{"formula": "rhombohedral Mg3B7O13F", "sg": "No. 161", "xc": "r2SCAN meta-GGA", "remark": "signs depend on the cell's orientation", "SHG coefficient d33 [pm/V]": -0.83, "SHG coefficient d22 [pm/V]": -0.32, "SHG coefficient d31 [pm/V]": 0.30}
{"formula": "monoclinic Cu2B2SeS3", "sg": "No. 5", "xc": "r2SCAN meta-GGA", "remark": "signs depend on the cell's orientation", "SHG coefficient d23 [pm/V]": -8.13, "SHG coefficient d14 [pm/V]": -7.54, "SHG coefficient d16 [pm/V]": 4.51, "SHG coefficient d22 [pm/V]": -4.26}